| Formula | Space group | Functional | net magnetization [μB per atom] |
|---|---|---|---|
| BiLaS3 | Pnma | r2SCAN | 0.00 |
| Sr4As4O5Se5 | C2 | r2SCAN | 0.00 |
| ZnNiSi | F-43m | r2SCAN | 0.00 |
| Pb4Pt | P4/nbm | PBE | 0.00 |